Computed values

compound	case	functional	remark	transition-state energy relative to the separately adsorbed reactants [eV]
the reaction Ru(EtCp)2* + H* → Ru(EtCp)* + EtCpH* on Ru(10-15) precovered with 11.8 H per nm²	1.69 nm² cell, EtCpH: 1-ethylcyclopentadiene	optB88-vdW//rev-vdW-DF2	the same calculation in rev-vdW-DF2 missed its lab check on clean surfaces' barriers; an adsorbate's ring lies on the surface, and has nearly left its metal; an adsorbed state may be short-lived; the barrier may be too low, as DFT didn't follow the whole path; DFT didn't follow the whole path	1.07
the reaction CH3C(O)2CHC(CH2)O* + O* → CH3C(O)2CHC(CH)O* + OH* on Ir(100)	-	r²SCAN+rVV10//rev-vdW-DF2	the same calculation in rev-vdW-DF2 missed its lab check	1.31
reaction Rh(MeCp)(chd)* + O* → Rh(cyclo[C(CH2)CHCHCHCH])(chd)* + OH* on Rh(211) precovered with 7.9 O per nm²	1.78 nm² cell, chd: 1,3-cyclohexadiene	RPBE//rev-vdW-DF2	the layer rearranges into a higher form than its reference, and a lower one may exist; an adsorbate's ring lies on the surface, and has nearly left its metal	0.91